Simulation summary

TlBaO2Br [Cmcm, #63] by r2SCAN => VB1–VB2 splitting 0.22 eV
PbReO4I [Pmn2_1, #31] by r2SCAN => VB1–VB2 splitting 0.00 eV
Ba3Si4As6 [P2_1/m, #11] by r2SCAN+rVV10 => VB1–VB2 splitting 0.10 eV
C12H18Cl2N2O2 [P-1] by r2SCAN+rVV10 => VB1–VB2 splitting 0.00 eV
BPS4 (boron thiophosphate) [P222, #16] by r2SCAN+rVV10 => VB1–VB2 splitting 0.55 eV
BaZnTeO5 [C2/c] by r2SCAN => VB1–VB2 splitting 0.01 eV
Cs2Sr(N3)4 [Cmcm, #63] by r2SCAN => VB1–VB2 splitting 0.00 eV
NaCaBiF6 [P3] by r2SCAN => VB1–VB2 splitting 1.48 eV
C10H16F6N10O2Si [P-1, #2] by r2SCAN+rVV10 => VB1–VB2 splitting 0.00 eV
LiTi2N3 [Immm, #71] by r2SCAN => VB1–VB2 splitting 0.02 eV
La3CI5 [P-1, #2] by r2SCAN+rVV10 => VB1–VB2 splitting 1.20 eV
Ba2SrPbS4 [Imma, #74] by r2SCAN+rVV10 => VB1–VB2 splitting 0.00 eV
RbHgCl3 [C2/m] by r2SCAN+rVV10 => VB1–VB2 splitting 0.03 eV
LaPdSb [F-43m] by r2SCAN+rVV10 => VB1–VB2 splitting 0.00 eV
LiBSe2 [I-42d, #122] by r2SCAN => VB1–VB2 splitting 0.64 eV
LiLa4AuO8 [Cmmm] by r2SCAN => VB1–VB2 splitting 0.11 eV
C16H14N2O [P-1, #2] by r2SCAN+rVV10 => VB1–VB2 splitting 0.00 eV
Mg7SiN6 [Ibam, #72] by r2SCAN => VB1–VB2 splitting 0.17 eV
CsUO3F [P2_1/m, #11] by r2SCAN => VB1–VB2 splitting 0.13 eV
NdTa7O19 (neodymium heptatantalate) [P-6c2, #188] by r2SCAN => VB1–VB2 splitting 0.00 eV
RbKAs3 [Fmmm] by r2SCAN+rVV10 => VB1–VB2 splitting 0.80 eV
ordered CaSe0.5S0.5 [P4/nmm, #129] by r2SCAN => VB1–VB2 splitting 0.00 eV
corundum-type cobalt(III) oxide by r2SCAN+U => VB1–VB2 splitting 0.00 eV
MgAl2I8 [C2/m, #12] by r2SCAN+rVV10 => VB1–VB2 splitting 0.03 eV